First-principles data

At the PET-MAD-S 1.6 (machine-learned potential) level, CsRbTc2F12 (R-3m) shows a mean atomic volume of 17.1 A^3/atom.
At the PET-OMAD-S+D3(BJ) (machine-learned potential) level, Sr3Al2As4 (#15) shows a mean atomic volume of 25.2 A^3/atom.